DFT results

At the DFT (PBEsol) level, HfWO₅ [Pmma, orthorhombic] (external pressure of 10 GPa) shows a lowest optical phonon frequency at Γ (imaginary shown as negative) of -134.8 1/cm.